First-principles data

With DFT-r2SCAN, we obtain for SnSi3Ge4 [Cm] (+0.8% biaxial strain in the (001) plane) a calculated band gap of 0.32 eV.
With HSEsol, we obtain for barium strontium tantalum oxide (Ba3SrTa2O9) [P-3m1] (+0.8% biaxial strain in the (11-20) plane) a calculated band gap of 4.94 eV.